Ba2ZrTiN4 (P4mm) / HSE06 + spin-orbit coupling / undoped Seebeck coefficient with scattering by density of states (900 K): -982 μV/K
BaP (P-62m, #189) / r2SCAN+rVV10 / rms displacement at 298 K (Ba, c): 0.109 Å / rms displacement at 298 K (Ba, perpendicular to c): 0.107 Å / rms displacement at 298 K (P, c): 0.104 Å / rms displacement at 298 K (P, perpendicular to c): 0.119 Å